Task: estimate the DFT (r2SCAN) result for Al3BSb4 in R3m (remark: without LO-TO splitting).
Answer: highest phonon wavenumber at q = 0 (without LO–TO splitting) 544 cm⁻¹

Task: estimate the EAM (force field) result for FeMgPt2 in P4/mmm (+1% (001) biaxial strain) (remark: doubtful: it relaxed to a cell whose proportions differ from the given one's by over 8%; without LO-TO splitting).
Answer: highest phonon wavenumber at q = 0 (without LO–TO splitting) 259 cm⁻¹

Task: estimate the MACE-MPA-0 (machine-learned potential) result for Be2CdO4Zn in P3m1 (remark: without LO-TO splitting).
Answer: highest phonon wavenumber at q = 0 (without LO–TO splitting) 889 cm⁻¹

Task: estimate the DFT-PBEsol result for bismuth oxyselenide in I4/mmm ([001] axis strained uniaxially by +0.5%) (remark: without LO-TO splitting).
Answer: highest phonon wavenumber at q = 0 (without LO–TO splitting) 434 cm⁻¹

Task: estimate the DFT-PBEsol result for NiRu2Y3 in P4/mmm (-1% (110) biaxial strain) (remark: without LO-TO splitting).
Answer: highest phonon wavenumber at q = 0 (without LO–TO splitting) 229 cm⁻¹

Q: What does SevenNet-l3i5 (machine-learned potential) give for CdPb2S3 in Immm (remark: without LO-TO splitting)?
A: The highest phonon wavenumber at q = 0 (without LO–TO splitting) is 217 cm⁻¹.

Q: What does PET-OMat-S (machine-learned potential) give for N3WY in Pm (remark: without LO-TO splitting)?
A: The highest phonon wavenumber at q = 0 (without LO–TO splitting) is 904 cm⁻¹.

Q: What does PET-OMat-S (machine-learned potential) give for Rh2Ti in Cmmm (remark: without LO-TO splitting)?
A: The highest phonon wavenumber at q = 0 (without LO–TO splitting) is 262 cm⁻¹.

Task: estimate the SevenNet-l3i5 (machine-learned potential) result for Ni8Sn in I4/mmm (-3% (001) biaxial strain) (remark: without LO-TO splitting).
Answer: highest phonon wavenumber at q = 0 (without LO–TO splitting) 281 cm⁻¹

Q: What does PET-OMat-S (machine-learned potential) give for AlAs4BIn2 in Amm2 (remark: without LO-TO splitting)?
A: The highest phonon wavenumber at q = 0 (without LO–TO splitting) is 516 cm⁻¹.

Q: What does DFT-PBEsol give for stannite Cu2HgSnTe4 (remark: without LO-TO splitting)?
A: The highest phonon wavenumber at q = 0 (without LO–TO splitting) is 185 cm⁻¹.

Q: What does DFT-PBEsol give for AuBiCsNa in Ama2 (remark: without LO-TO splitting)?
A: The highest phonon wavenumber at q = 0 (without LO–TO splitting) is 154 cm⁻¹.